Computed values

the reaction RuOF4* + Si(CH3)3* → RuOF3* + SiF(CH3)3* on Ru(0001) | harmonic transition-state theory on rev-vdW-DF2 (remark: this method missed its lab check on barriers; no saddle, as the path falls straight to the products; further bonds break past the saddle) | log10(kf/s⁻¹) at 200 °C, per site at unit coverages: 10.6 | log10(kf/s⁻¹) at 300 °C, per site at unit coverages: 11.0 | log10(kf/s⁻¹) at 400 °C, per site at unit coverages: 11.3 | log10 of the site-normalized backward rate constant in s⁻¹ at unit coverages, 300 °C: 3.3
scission of surface-bound CH3C(O)2CHC(CH3)O into surface-bound CH3C(CH)O and CH3C(O)O on Ir(111) | harmonic transition-state theory on r2SCAN+rVV10//rev-vdW-DF2 (remark: the same calculation in rev-vdW-DF2 missed its lab check on barriers) | log₁₀ of the forward rate constant kf (s⁻¹) at 200 °C: 11.5 | log₁₀ of the forward rate constant kf (s⁻¹) at 300 °C: 11.8 | log₁₀ of the forward rate constant kf (s⁻¹) at 400 °C: 12.0 | log10 of the site-normalized backward rate constant in s⁻¹ at unit coverages, 300 °C: -1.6
MoBr4(a) + AlH2(a) → AlH2Br(a) + MoBr3(a) on a Mo(110) surface | harmonic transition-state theory on optB88-vdW//rev-vdW-DF2 (remark: the same calculation in rev-vdW-DF2 missed its lab check on barriers; the barrier may be far too high, as the path may not begin at the reactant's lowest pose; only an estimate, as no saddle converged; a reactant or product has no intact minimum) | log10(kf/s⁻¹) at 200 °C, per site at unit coverages: 8.4 | log10(kf/s⁻¹) at 300 °C, per site at unit coverages: 9.0 | log10(kf/s⁻¹) at 400 °C, per site at unit coverages: 9.5
the reaction AlBr* + H* → Al* + HBr* on Al-terminated γ-TiAl(110) | harmonic transition-state theory on r2SCAN+rVV10//rev-vdW-DF2 (remark: the same calculation in rev-vdW-DF2 missed its lab check on barriers; the energy of spin polarization is rev-vdW-DF2's; only an estimate, as no saddle converged; the slab's lower magnetic state isn't used) | log10(kf/s⁻¹) at 200 °C, per site at unit coverages: -15.9 | log10(kf/s⁻¹) at 300 °C, per site at unit coverages: -10.7 | log10(kf/s⁻¹) at 400 °C, per site at unit coverages: -7.0 | log10 of the site-normalized backward rate constant in s⁻¹ at unit coverages, 300 °C: 12.2
surface reaction NH3_ads → NH2_ads + H_ads on Rh(111) with 6.0 × 10¹⁴ cm⁻² of preadsorbed NH, surface cell area 1.01 nm² | harmonic transition-state theory on r2SCAN+rVV10//rev-vdW-DF2 (remark: the same calculation in rev-vdW-DF2 missed its lab check on clean surfaces' barriers; the slab's lower magnetic state isn't used) | log₁₀ of the forward rate constant kf (s⁻¹) at 200 °C: 1.2 | log₁₀ of the forward rate constant kf (s⁻¹) at 300 °C: 3.2 | log₁₀ of the forward rate constant kf (s⁻¹) at 400 °C: 4.7 | log10 of the site-normalized backward rate constant in s⁻¹ at unit coverages, 300 °C: 4.5 | log10 of the reactive sticking coefficient at 300 °C, neglecting site blocking by the layer: -5.6
CH2N* → HCN* + H* on the Al-terminated Al3Ti(110) surface | harmonic transition-state theory on rev-vdW-DF2 (remark: this method missed its lab check on barriers) | log₁₀ of the forward rate constant kf (s⁻¹) at 200 °C: 2.1 | log₁₀ of the forward rate constant kf (s⁻¹) at 300 °C: 4.0 | log₁₀ of the forward rate constant kf (s⁻¹) at 400 °C: 5.3 | log10 of the site-normalized backward rate constant in s⁻¹ at unit coverages, 300 °C: 8.5
SiClCH3(ads) → SiCH3(ads) + Cl(ads) on the Cu(111) surface | harmonic transition-state theory on r2SCAN+rVV10//rev-vdW-DF2 (remark: the same calculation in rev-vdW-DF2 missed its lab check on barriers) | log₁₀ of the forward rate constant kf (s⁻¹) at 200 °C: 10.2 | log₁₀ of the forward rate constant kf (s⁻¹) at 300 °C: 10.6 | log₁₀ of the forward rate constant kf (s⁻¹) at 400 °C: 10.9 | log10 of the site-normalized backward rate constant in s⁻¹ at unit coverages, 300 °C: 8.4
reaction H2* → 2 H* on Al/Ni-terminated NiAl(110) precovered with 7.5 Al(CH3) per nm², surface cell area 0.94 nm² | harmonic transition-state theory on optB88-vdW//rev-vdW-DF2 (remark: the same calculation in rev-vdW-DF2 missed its lab check on clean surfaces' barriers; the layer rearranges into a higher form than its reference, and a lower one may exist; a lower path, on which other bonds change too, may exist; DFT didn't follow the whole path) | log₁₀ of the forward rate constant kf (s⁻¹) at 200 °C: -5.4 | log₁₀ of the forward rate constant kf (s⁻¹) at 300 °C: -2.7 | log₁₀ of the forward rate constant kf (s⁻¹) at 400 °C: -0.8 | log10 of the site-normalized backward rate constant in s⁻¹ at unit coverages, 300 °C: -0.3 | log10 of the reactive sticking coefficient at 300 °C, neglecting site blocking by the layer: -14.2
SiBr4* → SiBr3* + Br* on the Si-terminated NbSi2(10-12) surface | harmonic transition-state theory on optB88-vdW//rev-vdW-DF2 (remark: the same calculation in rev-vdW-DF2 missed its lab check on barriers) | log₁₀ of the forward rate constant kf (s⁻¹) at 200 °C: 9.3 | log₁₀ of the forward rate constant kf (s⁻¹) at 300 °C: 9.9 | log₁₀ of the forward rate constant kf (s⁻¹) at 400 °C: 10.3 | log10 of the site-normalized backward rate constant in s⁻¹ at unit coverages, 300 °C: -2.7 | common logarithm of the reaction probability per molecule striking the surface from the gas at 300 °C: -1.6
the reaction CH2C* → CH2* + C* on N/Ti-terminated TiN(100) | harmonic transition-state theory on RPBE//rev-vdW-DF2 (remark: the surface itself rearranges; only an estimate, as no saddle converged) | log₁₀ of the forward rate constant kf (s⁻¹) at 200 °C: -7.1 | log₁₀ of the forward rate constant kf (s⁻¹) at 300 °C: -3.3 | log₁₀ of the forward rate constant kf (s⁻¹) at 400 °C: -0.7 | log10 of the site-normalized backward rate constant in s⁻¹ at unit coverages, 300 °C: 13.1
reaction hfac* → CF2C(O)CHC(CF3)O* + F* on Al-terminated θ-CuAl2(001), hfac: hexafluoroacetylacetonate | harmonic transition-state theory on RPBE//rev-vdW-DF2 (remark: the surface itself rearranges) | log₁₀ of the forward rate constant kf (s⁻¹) at 200 °C: 9.3 | log₁₀ of the forward rate constant kf (s⁻¹) at 300 °C: 10.0 | log₁₀ of the forward rate constant kf (s⁻¹) at 400 °C: 10.6
reaction Ru(PF3)* → Ru* + PF3* on Al-terminated RuAl(100) | harmonic transition-state theory on RPBE//rev-vdW-DF2 | log₁₀ of the forward rate constant kf (s⁻¹) at 200 °C: -2.8 | log₁₀ of the forward rate constant kf (s⁻¹) at 300 °C: 0.1 | log₁₀ of the forward rate constant kf (s⁻¹) at 400 °C: 2.1